DFT results

- the reaction AlH(acac)* → AlH* + acac* on Cu(111), acac: acetylacetonate: harmonic transition-state theory on rev-vdW-DF2 (remark: this method missed its lab check on barriers) log10 of the forward rate constant in s⁻¹ at 200 °C -8.4, log10 of the forward rate constant in s⁻¹ at 300 °C -4.6, log10 of the forward rate constant in s⁻¹ at 400 °C -1.9, log10 of the site-normalized backward rate constant in s⁻¹ at unit coverages, 300 °C 12.1
- GaN(0001), with three F for every four top Ga atoms, reaction Ga* + F* + Hhfac(g) → Ga(hfac)* + HF(g) at a top Ga atom (originally bonded to 3 N and 3 F), 1.40 nm² cell: r2SCAN+rVV10 (remark: not checked against measurements; the polar slab has an unscreened field) energy of reaction for ligand uptake -1.41 eV